We ran rev-vdW-DF2//r2SCAN+rVV10 on the reaction SiCl4(g) → SiCl3* + Cl* (dissociative adsorption) at the two atoms of the upper terrace's last dimer (bare Si and bare Si) on otherwise H-passivated Si(001)-2×1 surface with rebonded SB steps (surface cell area 4.73 nm²) (remark: r2SCAN+rVV10 missed its lab check on barriers; a barrierless path may exist) and found that its E_a from the adsorbed state is 0.38 eV, its transition state energy with respect to the isolated reactants is -0.02 eV, its ΔE‡_rev is 2.33 eV and its overall energy barrier (largest rise from any state to a later one) is 0.38 eV.
When the reaction MoH(C5H5)2* + H2 → MoH2(C5H5)* + CpH on amorphous SiO2 with 4.1 OH per nm², carrying the product of O-H* + MoCp2H2 → O-MoH(C5H5)2* + H2 (1.45 nm² surface unit cell) is calculated with r2SCAN+rVV10 (remark: not checked against measurements; from a constrained structure, not a true saddle; one patch of a glass that a learned potential made; the precursor's own reaction is doubtful; the slab has a lower form), the activation barrier relative to the adsorbed state is 1.87 eV and the TS energy relative to separated reactants is 1.73 eV.